Computed values

1. (010) MgIn3Sn2 surface in Cmmm, orthorhombic, 7.1 Å slab: HISS (remark: doubtful: it includes the strain energy of another functional's geometry) specific surface energy 0.4 J/m²
2. (11-20) Ni2SnSb surface in P-6m2, hexagonal, 7.8 Å slab: HSE06 work function Φ 4.7 eV